Calculated properties

PBE run on fluorite-type H₂Lu (#225), neutral vacancy on the lutetium sublattice (V_Lu), simulation box of 24 atoms (remark: doubtful: the average over energy may be far from the value at the Fermi level itself, and can even change the other way) finished: electronic density of states near the Fermi level (within about 0.4 eV) = 0.187 states/eV per atom
PBEsol run on β-Ga₂O₃, (100) facet, 6.0-Å-thick slab finished: VBM depth below vacuum = 7.1 eV
PBE run on CdCrTe₂ (#160) finished: magnetic moment = 1.0 μ_B/atom
PBEsol run on N₂SiZn (#160), neutral zinc-on-nitrogen antisite defect (Zn_N) (next to 3 Si and 1 Zn), simulation box of 28 atoms finished: average outward displacement of the defect's nearest neighbors = 0.271 Å, largest host-atom relaxation distance = 0.413 Å